| Crystal | Space group | System | Method | Remark | Result |
|---|---|---|---|---|---|
| Ti2TaNbO8 | C2/m | - | DFT-PBE | - | mean distance between the titanium site and the 6 closest atoms 2.011 Å |
| GaSe (gallium selenide) | - | ultrathin sheet | DFT-PBE | - | electron affinity χ 3.98 eV |
| Sn2Ge3Si7 | Cm | under uniaxial strain of +1.5% in the [001] direction | DFT-PBEsol | - | atomic volume 22.8 Å³ per atom |
| Se (selenium) | C2/m | - | PBE+D3(BJ) | - | ⟨v_F⟩ 5.763 10⁵ m/s; ΔE relative to P3221 98.58 meV per atom |
| TmFe4As2 | P4_2/mnm | - | DFT-PBE | - | heat of formation -0.43 eV per atom |
| TiSn2S3Se3 | P3m1 | - | DFT (LDA) | doubtful: the gap is so narrow that the bands may be crossed or inverted | computed minimum direct band gap 0.268 eV |
| Pb2TeS | P4/mmm | - | DFT-r2SCAN | - | bulk modulus B 48 GPa |
| Fe2CoNi | P4/mmm | (001)-plane biaxial strain: -0.5% | DFT-PBEsol | - | net magnetization 2.01 μ_B/atom |
| A-type Eu2O3 | P-3m1 | - | DFT-HSE06 | - | net magnetization 2.40 μ_B/atom |
| CdGa2SnO6 | P-3m1 | -1% biaxial strain in the (0001) plane | PBE+D3(BJ) | - | atomic volume 12.5 Å³ per atom |
| TaNbO4 | Cmmm | - | DFT-PBEsol | - | electronic density of states near the Fermi level (within about 0.2 eV) 0.469 states/eV per atom |
| B2 NiMn | - | - | DFT-PBEsol | - | bulk modulus B 176 GPa |
| ZrTa2 | I4/mmm | under uniaxial strain of +1.5% in the [001] direction | EAM (force field) | - | minimum optical phonon frequency ω_min at the Γ point (imaginary modes negative) 122.9 cm^-1 |
| MnGa2S4 | - | sheet, +0.75% biaxial strain in its plane | DFT-PBE | - | average nearest-neighbor distance ⟨d_NN⟩ 2.354 Å; distance between the outermost atomic planes 9.139 Å; shortest center-to-vertex distance in the Mn coordination polyhedron 2.320 Å; longest Mn bond length in the first coordination shell 2.430 Å |
| BaPbSn2O6 | P4/mmm | - | WC | doubtful | directional harmonic mean hole mass ⟨1/m_h*⟩⁻¹ 1.528 m0 |
| hexagonal-diamond Ge | P63/mmc | - | DFT-HSE06 | - | computed minimum direct band gap 0.402 eV |